According to transition-state theory on r²SCAN+rVV10, MoO2Cl2 adsorbed on a full inhibitor layer of pinacolborane (bound by HBpin + H* → BC6H12O2* + H2; 1.7 per nm²) on amorphous Si3N4 surface with 4.3 NH2 nm⁻² and 4.3 NH nm⁻² (lateral cell area 1.16 nm², under 10 Pa of gas) (remark: not checked against measurements; one patch of a glass that a learned potential made; the slab has a lower form; with estimated vibrations) has a common logarithm of the fraction of sites occupied by the intact molecule at equilibrium at 400 °C, disregarding reactions of -7.6.

At the DD-RSH-CAM level, a Na_i center in alpha-aluminium oxide (remark: a lower state may be missing; a further charge may be stable; this method missed its lab check) shows a most positive stable charge state of 1 e and a lower limit of the stable charge states of 0.00 e.